| Formula | Symmetry | Theory | Ordinary refractive index at 589 nm | RI at 589 nm (along c) |
|---|---|---|---|---|
| HoInSnCl6 (holmium indium tin chloride) | P312 | r2SCAN+rVV10 shifted to the HSE06 gap | 2.04 | 1.98 |